an interstitial N2 molecule in amorphous In-Zn oxide (In:Zn = 1:3), charge 0, as an N2 molecule, with N bonded to no metal, and N bonded to no metal by r²SCAN (remark: a learned potential made the glass) => N-N bond length 1.097 Å, highest harmonic wavenumber of the defect's atoms, with the host held 2343 cm-1, mean Bader charge of that N -0.07 e
interstitial molecular N₂ in amorphous In-Ga-Zn-O with In:Ga:Zn of 4:2:3, charge 0, as an N2 molecule, with N bonded to Zn at 2.42 Å, and N bonded to Zn at 2.27 Å by r²SCAN (remark: a learned potential made the glass) => N-N bond length 1.095 Å, highest harmonic wavenumber of the defect's atoms, with the host held 2366 cm-1, mean Bader charge of that N -0.06 e